Within B3LYP-D4/C-PCM, the intermediate for Mo-O bond breaking in MoO₃ wet etching by aqueous F⁻ (cluster model MoO₂(OH)-OMoO₂OH) (6 further explicit waters, etchant at 1 mol/L, a path on which the metal first binds the new group; at this point: with the bond whole and a new group other than water on the metal) is found to have a Mo–O(leaving group) distance of 1.900 Å, a new Mo–F bond length of 1.928 Å and an angle between the newly formed bond and the leaving-group bond of 152 deg.
An O atom (bonded to 1 In, 1 Ga and 1 Zn; to 3 In and 1 Ga without the defect; 3.30 Å from the defect) at interstitial H (charge -1; as a hydroxyl; nearest metals Ga at 2.4 Å, Ga at 2.4 Å, In at 3.0 Å, In at 3.0 Å and Zn at 3.3 Å) in a-InGaZnO (In:Ga:Zn = 3:1:1) was studied in r2SCAN (remark: such values missed their lab check; a learned potential made the glass; metals trap two of the electrons, and in HSE06 such forms are almost never as stable as charge +1; includes a lasting rearrangement of the glass), where its ¹⁷O C_Q equals 5.55 MHz and its asymmetry parameter of the nuclear quadrupole interaction equals 0.39.